- the reaction NH3* → NH2* + H* on Ru(10-15) precovered with 1.2 dmpd per nm², 1.69 nm² cell, dmpd: 2,4-dimethylpentadienyl: optB88-vdW//rev-vdW-DF2 (remark: the same calculation in rev-vdW-DF2 missed its lab check on clean surfaces' barriers; any barrier to entering the layer is left out) apparent activation energy relative to the gas-phase reactant -0.23 eV
- cubic indium phosphide in No. 216, (Be_In–O_P) defect complex, charge +2, atom: O with 1 Be at 1.50 Å and 1 P at 1.61 Å, part of the defect: HSE06 ΔSCF on r2SCAN geometries (remark: such values missed their lab check; one k-point can split like atoms by about 0.3 eV) O 1s XPS chemical shift vs. O on the P site (q = +1) 0.70 eV
- cobalt monosilicide in No. 198, B20 structure, in shear on (001) along [110], other stresses relaxed: PBEsol (remark: the same calculation in r2SCAN missed its lab check) τ_ideal (true shear stress, first peak) 22.3 GPa
- amorphous InZnO_x (In/Zn = 2/1), In atom (bonded to 5 O and 1 H; to 6 O without the defect; 2.26 Å from the defect) at an O vacancy holding two H (charge +2; as one H on metal and a hydroxyl; the missing O was bonded to 4 In; nearest metals In at 2.1 Å, In at 2.3 Å, In at 2.3 Å, In at 2.7 Å and Zn at 3.7 Å): LAK on r2SCAN geometries (remark: such values missed their lab check, which had only other elements; a learned potential made the glass) nuclear quadrupole interaction constant C_Q(¹¹⁵In) 265 MHz
- zinc-blende SiGe in F-43m, B on Si's site next to Sb on Si's site, an ordered alloy, charge 0, Cs symmetry, local vibrational mode: the 2nd highest of 3: r²SCAN fraction of the mode's kinetic energy localized on the defect's B atom 0.92, greater of the fractional contributions to the mode kinetic energy from the 2 Ge neighbours 2.15 Å away from the B of the defect 0.03, fraction of the mode's kinetic energy on a Ge atom 2.15 Å from the defect's B atom (smaller fraction of 2 such atoms) 0.03, angle between ⟨110⟩ and the displacement of the defect B atom 2 °
- aqueous Si-O scission with H3PO4 as the etching species (Si(OSiH3)2(OCH3)-OSiH3 cluster for SiO2), 3 further explicit waters, etchant at 1 mol/L, associative path: r2SCAN-D4/SMD//B3LYP-D4 (remark: this method missed its lab check; the change with temperature is unreliable; a lower path may exist) base-10 logarithm of the per-bond Eyring rate in s⁻¹ at 80 °C and an etchant concentration of 1 mol L⁻¹ 0.3, base-10 logarithm of the per-bond Eyring rate in s⁻¹ at 160 °C and an etchant concentration of 1 mol L⁻¹ 0.6
- tantalum disilicide in No. 180, vacancy-assisted calcium migration, on Si's site, paired with a vacancy of Si: r²SCAN net Bader charge of the Ca atom in the transition state 1.10 e, m_Ca at the TS 0 μB, defect relaxation volume in the saddle-point configuration 14.1 Å³, closest Ca-Si contact in the saddle-point configuration 2.65 Å, closest Ca-Ta contact in the saddle-point configuration 2.77 Å
- C in Fd-3m, Al on C's site next to a vacancy of C, charge -1, spin 1, about D3d symmetry, nucleus: C with 3 C at 1.51 to 1.52 Å and 1 Al at 2.02 Å, with the most spin, mean of 6 alike: HSE06 ¹³C Fermi contact term a 47.2 MHz, dipolar part of the ¹³C hyperfine interaction, (A∥ − A_iso)/2 13.7 MHz, Voronoi atomic spin population ρ 0.238 electrons, s contribution to the site's PAW-sphere spin magnetisation 0.018 electrons, l = 1 component of the spin population in the atom's PAW sphere 0.149 electrons
- molybdenite (molybdenum disulfide) in No. 194, (C_S–P_S) defect complex, 2H polytype, at the measured lattice, charge -1: r²SCAN mean Bader charge per atom for 3 Mo atoms lying 1.9 Å from the defect center 1.26 e, mean Bader charge per atom for 6 S atoms lying 3.4 Å from the defect center -0.66 e, mean Bader charge per atom for 5 S atoms lying 3.7 Å from the defect center -0.66 e
- amorphous InGaO_x (In/Ga = 1/2), O atom (bonded to 1 In and 2 Ga; 3.33 Å from the defect) at an O vacancy (charge +2; the missing O was bonded to 2 In and 1 Ga; nearest metals Ga at 2.1 Å, In at 2.2 Å, In at 2.4 Å, Ga at 2.9 Å and Ga at 3.4 Å): r²SCAN (remark: not checked against measurements; a learned potential made the glass; without the cell's charged background, about 0.2 eV higher per unit of positive charge; with the core hole its sign may differ) O 1s binding energy shift in the initial-state approximation, relative to the O mean in the pristine film -0.52 eV, initial-state ΔBE(O 1s) vs. the same atom without the defect 0.06 eV
- SiO2(101) (α-cristobalite, 4.9 single silanols/nm²), reaction O-Al(OH)(OiPr)* + H2O → O-Al(OH)2* + iPrOH (co-reactant's ligand exchange; following O-H* + AlMe2(OiPr) → O-AlMe(OiPr)* + CH4 and then O-AlMe(OiPr)* + H2O → O-Al(OH)(OiPr)* + CH4; the grafted Al is bonded to one O and one OH of the surface), 1.63 nm² cell: r2SCAN+rVV10 TS bond length of the new Al-O bond 1.81 Å, H-O distance at the transition state (a bond that the reaction forms, shorter of two) 1.14 Å, H-O distance at the transition state (a bond that the reaction forms, longer of two) 1.28 Å, transition-state O-H bond length, shorter of the two bonds broken 1.14 Å, transition-state O-H bond length, longer of the two bonds broken 1.30 Å, saddle-point distance R(Al···O) of the bond broken in the reaction 1.84 Å
- dissociation of adsorbed cyclo[CH2CH2CH2CHCH] into cyclo[CH2CH2CHCHCH]* and H* on Al/Ru-terminated RuAl(110): harmonic transition-state theory on rev-vdW-DF2 (remark: this method missed its lab check on barriers) log10 of the forward rate constant in s⁻¹ at 200 °C 10.6, log10 of the forward rate constant in s⁻¹ at 300 °C 11.1, log10 of the forward rate constant in s⁻¹ at 400 °C 11.4, log10 of the reverse reaction rate per site in s⁻¹ at unit coverages and 300 °C 7.6, log10 of the reactive sticking coefficient at 300 °C 0.0